crystal & symmetry & system & theory & remark & result \\
\hline
h-BN & - & complex formed by a N-on-B antisite defect and a B-on-N antisite defect, at the measured lattice, charge 0, atom: B with 2 N at 1.34 to 1.44 Å and 1 B at 1.67 Å, 1.1 Å from the defect & r²SCAN ΔSCF & such values missed their lab check, which had only other elements & B 1s core-level shift relative to the perfect crystal -1.73 eV; B 1s BE shift due to initial-state effects, relative to the perfect lattice -1.45 eV; final-state relaxation contribution to the B 1s BE shift from the perfect-lattice value -0.28 eV \\
4H-SiC & P63mc & B on C's site next to Cl on C's site, 4H polytype, charge -2, on the C site with 4 Si at 1.88 to 1.90 Å and the C site with 4 Si at 1.89 Å, atom: B with 4 Si at 1.86 to 1.92 Å, part of the defect & r²SCAN ΔSCF & such values missed their lab check, which had only other elements & B 1s core-level binding energy shift relative to substitutional B on the Si site in charge state -1 -3.81 eV; B 1s initial-state CLS vs. B_Si (q = -1) -3.58 eV; B 1s XPS shift due to final-state effects (referenced to boron substituting for silicon in the -1 charge state) -0.23 eV \\